Calculated properties

Cs3Ca2Cl7 (I4/mmm) was studied in HSE06, where its calculated E_gap equals 6.51 eV.
Within the RPA on formation and cohesion (on r2SCAN's orbitals), KBiO2 (C2/c) is found to have an E_f (RPA) of -1.52 eV per atom.